Computed values

| Compound | System | Functional | Remark | Result |
|---|---|---|---|---|
| pristine (10$\bar{1}$0) facet of β-phase Si$_{3}$N$_{4}$ | surface N atom (bonded to 2 Si, and to In of the adsorbate; level with the adsorbate-free surface's top heavy atom; one of 2 alike) beside reacted InMe3 (split into CH3In (on N) and 2 × CH3 (on Si)), surface coverage 0.76 nm⁻² | HSE06 ΔSCF on r2SCAN+rVV10 geometries | its lab check passed, but had no case like this; other products may be lower | core-level N 1s binding energy (from the vacuum level of the adsorbate-free surface, calibrated to one measured line) 402.52 eV; core-level N 1s binding-energy shift (relative to the substrate's own line) -1.06 eV |
| pristine Cu(111) | N atom (bonded to 2 C and Si, and to Cu of the surface) of intact adsorbed SiH2(NEt2)2, surface coverage 0.67 nm⁻² | RPBE ΔSCF on r2SCAN+rVV10 geometries | its lab check passed, but had no case like this | core-level N 1s binding energy (from the Fermi level, calibrated to one measured line) 398.66 eV |
| hydroxylated m-HfO$_{2}$($\bar{1}$11) with terminal and bridging OH coverages of 2.3 and 2.3 nm⁻² | N atom (in C10H24N3W; bonded to 2 C and W, and to Hf of the surface) of the adsorbed product of the step O-H* + W(NtBu)2(NMe2)2 → O-W(NtBu)2(NMe2)* + HNMe2, surface coverage 0.76 nm⁻² | HSE06 ΔSCF on r2SCAN+rVV10 geometries | its lab check passed, but had no case like this; the product may have lower forms | core-level N 1s binding energy (from the vacuum level of the adsorbate-free surface, calibrated to one measured line) 403.52 eV |
| bare monoclinic ZrO2(-111) | N atom (bonded to 2 C and Zr, and to Zr of the surface; one of 3 alike) of intact adsorbed ZrCp(NMe2)3, coverage 0.75 per nm² | PBEsol ΔSCF on r2SCAN+rVV10 geometries | its lab check passed, but had no case like this | core-level N 1s binding energy (from the vacuum level of the adsorbate-free surface, calibrated to one measured line) 403.45 eV |
| bare GaN (10$\bar{1}$0) substrate | surface N atom (bonded to 3 Ga, and to C of the adsorbate; 0.1 Å below the adsorbate-free surface's top heavy atom) beside intact adsorbed CoCp(CO)2, surface coverage 1.01 nm⁻² | r2SCAN ΔSCF on r2SCAN+rVV10 geometries | its lab check passed, but had no case like this | core-level N 1s binding energy (from the vacuum level of the adsorbate-free surface, calibrated to one measured line) 402.67 eV; core-level N 1s binding-energy shift (relative to the substrate's own line) 0.88 eV; initial-state part of the N 1s shift (relative to the substrate's own line) 0.52 eV; final-state (screening) part of the N 1s shift (relative to the substrate's own line) 0.36 eV |
| (101) surface of α-cristobalite SiO$_{2}$ with a single-silanol density of 4.9 nm⁻² | N atom (in a molecule with no bond to the surface; bonded to C and W; one of 2 alike) of intact adsorbed W(NtBu)2(NMe2)2, surface coverage 0.61 nm⁻² | HSE06 ΔSCF on r2SCAN+rVV10 geometries | its lab check passed, but had no case like this | core-level N 1s binding energy (from the vacuum level of the adsorbate-free surface, calibrated to one measured line) 402.78 eV |
| Si(100)-(2×1), with one OH and one H on each dimer, and every OH on the same side of the row | N atom (in a molecule with no bond to the surface; bonded to H and 2 C; accepting an H bond from O, donating an H bond to O) of intact adsorbed HNMe2, coverage 0.85 per nm² | r2SCAN ΔSCF on r2SCAN+rVV10 geometries | the surface is metastable, as it has a lower form | core-level N 1s binding energy (from the vacuum level of the adsorbate-free surface, calibrated to one measured line) 404.22 eV |
| dimerized (100) surface of Si$_{0.5}$Ge$_{0.5}$ with (2×1) periodicity and one hydrogen atom adsorbed on each dimer atom | N atom (in C6H18N3Sn; bonded to 2 C and Sn; one of 3 alike) of the adsorbed product of the step Si-H* + Sn(NMe2)4 → Si-Sn(NMe2)3* + HNMe2, surface coverage 0.82 nm⁻² | PBEsol ΔSCF on r2SCAN+rVV10 geometries | its lab check passed, but had no case like this; one random arrangement of the alloy; the product may have lower forms | core-level N 1s binding energy (from the vacuum level of the adsorbate-free surface, calibrated to one measured line) 402.18 eV |
| NH-terminated TiN(111) (1 ML of NH on the sites of the next N layer) | surface N atom (bonded to 2 H and 3 Ti; donating an H bond to Cl; 0.2 Å above the adsorbate-free surface's top heavy atom) beside reacted HCl (split into Cl (with no bond to the surface) and H (on N)), surface coverage 1.08 nm⁻² | PBEsol ΔSCF on r2SCAN+rVV10 geometries | its lab check passed, but had no case like this; an idealized termination; other products may be lower | core-level N 1s binding energy (from the Fermi level, calibrated to one measured line) 397.72 eV; core-level N 1s binding-energy shift (relative to the substrate's own line) 0.29 eV |
| clean (010)-oriented NiSi surface (Pnma convention, b shorter than a and c) | N atom (bonded to 2 C and W, and to Si of the surface; one of 2 alike) of intact adsorbed W(NtBu)2(NMe2)2, surface coverage 0.44 nm⁻² | PBEsol ΔSCF on r2SCAN+rVV10 geometries | its lab check passed, but had no case like this; the thin slab distorts; the surface is metastable, as it has a lower form; partly dissociated, with a bond stretched by over 18% | core-level N 1s binding energy (from the Fermi level, calibrated to one measured line) 399.32 eV |
| pristine Ta(110) | N atom (in C6H18N3Ti; bonded to 2 C and Ti) of the adsorbed product of the step Ti(NMe2)4 → Ti(NMe2)3* + NMe2*, surface coverage 0.81 nm⁻² | PBEsol ΔSCF on r2SCAN+rVV10 geometries | its lab check passed, but had no case like this; the product may have lower forms | core-level N 1s binding energy (from the Fermi level, calibrated to one measured line) 398.17 eV |
| pristine Ir(111) | N atom (bonded to 2 C and Ta) of intact adsorbed Ta(NtBu)(NEt2)3, surface coverage 0.63 nm⁻² | PBEsol ΔSCF on r2SCAN+rVV10 geometries | its lab check passed, but had no case like this | core-level N 1s binding energy (from the Fermi level, calibrated to one measured line) 397.93 eV |